Calculated properties

| compound | space group | case | method | workfunction [eV] | measured |
|---|---|---|---|---|---|
| Au1 Ba1 Sn3 (001) | No. 107 | top layer half a plane of Ba, then Au | r2SCAN | 1.68 | - |
| In2 N1 Ti2 (101̄4) | No. 166 | top layer TiIn, then N | r2SCAN | 3.88 | - |
| TaRuPd2 | P4/mmm | (100) surface, ending in RuPd over TaPd | r2SCAN | 4.53 | - |
| Mn4 Nb5 P4 (110) | No. 87 | top layer half a plane of P, then NbMnP | r2SCAN | 4.20 | - |
| dhcp La (101̄0) | No. 194 | top layer La, then 2 La | r2SCAN | 3.08 | La (α, hexagonal, P63/mmc): work function = 3.5 eV |
| B2 Mn1 Rh5 Sc2 (210) | No. 127 | top layer Rh₂B₂, then Rh | r2SCAN | 4.71 | - |
| B6 Er2 Re1 (100) | No. 55 | top layer B, then half a plane of B and Er | r2SCAN | 4.09 | - |
| Al1 La2 Pd3 Si4 (100) | No. 115 | top layer LaPdAlSi₂, then LaPd₂Si₂ | r2SCAN | 4.06 | - |
| B1 Ir6 Zr2 (111) | No. 225 | top layer ZrIr₃, then B | r2SCAN | 5.22 | - |
| Ni2 P2 Pr1 (001) | No. 139 | top layer half a plane of Pr, then P | r2SCAN | 2.15 | - |
| hcp Cd (0001) | - | top layer Cd, then Cd | r2SCAN | 3.90 | Cd (hcp (A3), P63/mmc): work function = 3.92 eV (thermionic) |
| Ga6 Hf3 Mn2 (011) | No. 59 | top layer 2 Mn, then Ga and Ga | r2SCAN | 4.14 | - |